Simulation summary

Task: estimate the MACE-MPA-0 (machine-learned potential) result for Ga₂Al₂AsSb₃ (space group R3m).
Answer: bulk modulus B 52 GPa

Q: What does SevenNet-l3i5+D3(BJ) (machine-learned potential) give for Al₂SeS (space group R3m)?
A: The bulk modulus B is 27 GPa.

Task: estimate the PET-OMat-S (machine-learned potential) result for V₂Se₅ (space group Pbam).
Answer: bulk modulus B 47 GPa

Task: estimate the DFT (PBEsol) result for AgLuS2 (space group R-3m).
Answer: bulk modulus B 80 GPa

Task: estimate the SevenNet-0 (machine-learned potential) result for Sc₃MnBC₃ (space group Cm).
Answer: bulk modulus B 128 GPa

Task: estimate the GFN1-xTB (tight binding) result for In3AlN4 (space group Pm).
Answer: bulk modulus B 80 GPa

Task: estimate the rigid-ion Morse (force field) result for BaCaTiO₄ (space group I4mm).
Answer: bulk modulus B 107 GPa

Task: estimate the MACE-MPA-0 (machine-learned potential) result for Sr₂BiFeO₆ (space group Fm3̄m) (remark: not the ground state).
Answer: bulk modulus B 146 GPa

Q: What does MACE-MPA-0 (machine-learned potential) give for Li₂InGaO₄ (space group P2/m)?
A: The bulk modulus B is 107 GPa.

Q: What does PBE+D3 give for SrHg (space group Pm-3m)?
A: The bulk modulus B is 31 GPa.

Task: estimate the MACE-MPA-0 (machine-learned potential) result for LaGaPb (space group P63/mmc).
Answer: bulk modulus B 51 GPa

Q: What does MACE-MPA-0 (machine-learned potential) give for Hf₂NSe (space group Pmm2)?
A: The bulk modulus B is 160 GPa.

Q: What does PET-OMAD-S+D3(BJ) (machine-learned potential) give for Y2Sc3AlN6 (space group C2/m)?
A: The bulk modulus B is 197 GPa.

Task: estimate the MACE-MPA-0 (machine-learned potential) result for TaNbMo2Co8 (space group P3m1).
Answer: bulk modulus B 220 GPa

Q: What does r2SCAN+D4 give for Ag3SI (space group R3)?
A: The bulk modulus B is 51 GPa.

Q: What does DFT (PBE) give for PtS (space group P42/mmc)?
A: The bulk modulus B is 131 GPa.